Computed values

## Hf6Ta2Si2GeC [C2, monoclinic]
optB86b-vdW results
electronic DOS in a window of about ±0.4 eV centered on the Fermi energy: 0.410 states/eV per atom

## MoRu6Co3 [P3m1, trigonal], Ir_Co defect (next to 9 Co and 3 Mo), x_Ir = 16.7%
HSE06 results
remark: doubtful: the cell isn't fully relaxed
electronic DOS in a window of about ±0.4 eV centered on the Fermi energy: 0.583 states/eV per atom
spin polarisation of the electronic states near the Fermi level: -2.60 %
net spin magnetisation per cell: 11.68 μB
highest spin magnetic moment among all atomic sites: 2.320 μB

## YFe2SiP [I4mm], Ni substituting for Fe, 1 in 10
LDA results
electronic DOS in a window of about ±0.4 eV centered on the Fermi energy: 0.605 states/eV per atom

## TaMoN [P4/nmm, tetragonal], Zr_Mo defect, 1 out of 8
PBEsol results
electronic DOS in a window of about ±0.4 eV centered on the Fermi energy: 0.343 states/eV per atom